Calculations on the reaction O-Zr(NEtMe)3* + H → O-Zr(NEtMe)2(NMeCHMe)* + H2 (hydrogen abstraction by a radical; following O-H* + Zr(NEtMe)4 → O-Zr(NEtMe)3* + HNEtMe; the grafted Zr is bonded to one O and one OH of the surface) on α-cristobalite SiO2(101) with 4.9 single silanols per nm² (1.63 nm² cell) with HSE06-D3(BJ)//r2SCAN+rVV10 (remark: not checked against measurements) yield an energy of the separated products relative to the separated reactants of -0.63 eV, a ΔE_rxn from separated reactants to products still adsorbed on the surface of -0.68 eV and a ΔE for desorption of the volatile product of 0.05 eV.

With hybrid DFT (HSE06), we obtain for Ca on Ga's site next to a vacancy of Ga in wurtzite GaN in P63mc (net spin 2 μB at charge -2 and 1 μB at charge -3) (remark: one charge is never the lowest (negative U); the pair isn't bound at some charges) a transition level ε(-2/-3) measured from the VBM of 2.05 eV and a transition level ε(-2/-3) measured down from the CBM of 1.16 eV.

Calculations on a C atom (bonded to H, 2 C and Ru; one of 4 alike) of intact adsorbed Ru(EtCp)2 on bare Cu(100) (coverage 0.99 per nm²) with r2SCAN on r2SCAN+rVV10 geometries (remark: partly dissociated, with a bond stretched by over 18%; a charge-transfer final state, so the main line may lie higher) yield a QTAIM charge of C in the presence of the core hole, including the hole's charge of -1.25 e and a core-hole-induced increase in the adsorbate's Bader electron count (overestimates CT) of 0.89.

Calculations on the band of the bend of OH bonded to Ga (the lower in wavenumber of 2 such; one mode per cell) at the reacting site before the step O-H* + HfCl4 → O-HfCl3* + HCl on amorphous InGaZnO4 with 6.9 OH/nm² (1.2 nm² per periodic cell) with rev-vdW-DF2 (remark: such values missed their lab check in r2SCAN+rVV10; one small patch, and a learned potential made the glass) yield a harmonic vibrational frequency of 824 cm⁻¹.